DFT results

α-quartz SiO2(0001) with 9.7 geminal silanols per nm², band of the Si-O stretch of OH bonded to Si (the lower in wavenumber of 2 such; one mode per cell), 1.4 nm² cell / PBEsol (remark: not checked against measurements; less sure, as it couples to atoms that were held; rough, from few k-points) / infrared intensity (per cell, summed over both in-plane directions) 1200 km/mol